Calculated properties

orthorhombic Bi$_{2}$TeO$_{6}$(110)/orthorhombic InI(111) heterostructure by r2SCAN+rVV10 with HSE06 band edges -> valence offset (film less substrate) -2.26 eV, conduction offset (film less substrate) -0.71 eV
cubic HfN(100) with a rock-salt NbN(100) overlayer by r2SCAN+rVV10 -> work of separation 3.94 J/m², shortest distance across 2.14 Å, contact potential 1.01 eV